{"compound": "PdNS2F6", "space_group": "Cmmm", "method": "vdW-DF-C09", "density of electronic states g(E) within roughly 0.2 eV on either side of the Fermi level [states/eV per atom]": 0.343}
{"compound": "intermetallic PtZn₈", "space_group": "I4/mmm, #139", "method": "PBEsol", "density of electronic states g(E) within roughly 0.2 eV on either side of the Fermi level [states/eV per atom]": 0.257}
{"compound": "SbBPAs", "space_group": "R3m, #160", "method": "PBEsol", "density of electronic states g(E) within roughly 0.2 eV on either side of the Fermi level [states/eV per atom]": 0.231, "average electron speed at the Fermi level [10⁵ m/s]": 12.80}
{"compound": "intermetallic NiCu₅Pd₃", "space_group": "Imm2, #44", "method": "TASK", "density of electronic states g(E) within roughly 0.2 eV on either side of the Fermi level [states/eV per atom]": 0.546}